First-principles data

Within MVS, HgK₂SiTe₄ in I4̄2m (under uniaxial strain of -0.75% in the [001] direction) is found to have an electron band mass of 0.37 m0.